DFT results

formula; space group; method; remark; result
trigonal AsSeBr; P3m1, No. 156; PET-OMat-S+D3(BJ) (machine-learned potential); -; lowest optical phonon at the zone centre (negative if imaginary) 84.63 cm⁻¹
YOs2; Fd-3m; DFT (PBEsol); -; lowest optical phonon at the zone centre (negative if imaginary) 53.19 cm⁻¹
tetragonal Na2AlBSe4; I-4, No. 82; SevenNet-l3i5 (machine-learned potential); -; lowest optical phonon at the zone centre (negative if imaginary) 54.13 cm⁻¹
tetragonal ZrNbFe2Ir2Ga2; P-4m2, No. 115; MACE-MPA-0 (machine-learned potential); -; lowest optical phonon at the zone centre (negative if imaginary) 73.31 cm⁻¹
rhombohedral WRu2Co; R-3m, No. 166; PET-OMat-S (machine-learned potential); -; lowest optical phonon at the zone centre (negative if imaginary) 82.22 cm⁻¹
KBaSrO6At; F-43m; DFT (PBEsol); -; "lowest optical phonon at the zone centre (negative if imaginary) -177.4 cm⁻¹; mean electronic relative permittivity 3.806; long-wavelength refractive index (mean over directions) 1.951; birefringence (extraordinary less ordinary index) 0.000"
trigonal VTi2SiC4; P3m1, No. 156; PET-OMat-S (machine-learned potential); -; lowest optical phonon at the zone centre (negative if imaginary) 108.2 cm⁻¹
tetragonal ZnPd2In; P4/mmm, No. 123; DFT (PBEsol); -; lowest optical phonon at the zone centre (negative if imaginary) 99.08 cm⁻¹
rhombohedral NaLiSn2Cl6; R3, No. 146; MACE-MPA-0 (machine-learned potential); -; lowest optical phonon at the zone centre (negative if imaginary) 45.77 cm⁻¹
monoclinic SrIn4As2; C2/m, No. 12; PET-OMat-S (machine-learned potential); -; lowest optical phonon at the zone centre (negative if imaginary) 29.43 cm⁻¹
monoclinic Ru3CoCu6Al2; Cm, No. 8; PET-OMat-S (machine-learned potential); -; lowest optical phonon at the zone centre (negative if imaginary) 85.40 cm⁻¹
orthorhombic Ta2MoO8; Cmm2, No. 35; CHGNet 0.3.0 (machine-learned potential); -; lowest optical phonon at the zone centre (negative if imaginary) -169.0 cm⁻¹
trigonal TiZrS2Se2; P-3m1, No. 164; rVV10; -; lowest optical phonon at the zone centre (negative if imaginary) 28.39 cm⁻¹
trigonal PtAg2CuAl4; P3m1, No. 156; PET-OMat-S (machine-learned potential); -; lowest optical phonon at the zone centre (negative if imaginary) 15.82 cm⁻¹
rhombohedral Li3CrO3H3; R3, No. 146; DFT (PBEsol); -; "lowest optical phonon at the zone centre (negative if imaginary) 146.9 cm⁻¹; mean electronic relative permittivity 4.760; long-wavelength refractive index (mean over directions) 2.182"
half-Heusler YNiBi; F-43m, No. 216; optB88-vdW; -; lowest optical phonon at the zone centre (negative if imaginary) 150.1 cm⁻¹
tetragonal Ba3LaTa4Ir4; I4mm, No. 107; PET-MAD-S 1.6 (machine-learned potential); -; lowest optical phonon at the zone centre (negative if imaginary) 43.77 cm⁻¹
orthorhombic Au3NbS2Se2; Cmm2, No. 35; PET-OMat-S (machine-learned potential); -; lowest optical phonon at the zone centre (negative if imaginary) 24.62 cm⁻¹
BaLi2O2; I41/amd; WC; -; lowest optical phonon at the zone centre (negative if imaginary) -60.39 cm⁻¹
monoclinic CCl3F3Si; C2/m, No. 12; HSE06+D3; -; lowest optical phonon at the zone centre (negative if imaginary) 18.23 cm⁻¹
triclinic C4H8N10S8; P-1, No. 2; HSE06+D3(BJ); -; lowest optical phonon at the zone centre (negative if imaginary) 42.11 cm⁻¹
orthorhombic BaV4O9; Pmmn, No. 59; CHGNet 0.3.0 (machine-learned potential); -; lowest optical phonon at the zone centre (negative if imaginary) 39.61 cm⁻¹
hexagonal UReB3; P63/mmc, No. 194; r2SCAN meta-GGA; -; lowest optical phonon at the zone centre (negative if imaginary) 120.0 cm⁻¹
rhombohedral Ti2Al3Ir3; R-3m, No. 166; PET-OMat-S (machine-learned potential); -; lowest optical phonon at the zone centre (negative if imaginary) 79.71 cm⁻¹
tetragonal Mn5In2Al; I4/mmm, No. 139; rVV10; -; lowest optical phonon at the zone centre (negative if imaginary) 106.0 cm⁻¹
tetragonal V2Ir; I4/mmm, No. 139; DFT-LDA; -; lowest optical phonon at the zone centre (negative if imaginary) 187.6 cm⁻¹
tetragonal K2HgSiTe4; I-42m, No. 121; PET-MAD-S 1.6 (machine-learned potential); -; lowest optical phonon at the zone centre (negative if imaginary) 28.10 cm⁻¹
tetragonal RbCuCoTe2; I-4m2, No. 119; MACE-MPA-0 (machine-learned potential); -; lowest optical phonon at the zone centre (negative if imaginary) 48.42 cm⁻¹
rhombohedral SrRuNi3O8; R-3m, No. 166; SevenNet-0 (machine-learned potential); -; lowest optical phonon at the zone centre (negative if imaginary) -153.8 cm⁻¹
Ta2NbGe2; P4/mbm; MACE-MPA-0 (machine-learned potential); -; lowest optical phonon at the zone centre (negative if imaginary) 67.06 cm⁻¹
Mn2CoAl2B2; Cmmm; SevenNet-0 (machine-learned potential); doubtful: it relaxed to a cell whose proportions differ from the given one's by over 8%; lowest optical phonon at the zone centre (negative if imaginary) 79.88 cm⁻¹
orthorhombic FeCo3Pd3; Imm2, No. 44; EAM (force field); -; lowest optical phonon at the zone centre (negative if imaginary) 55.77 cm⁻¹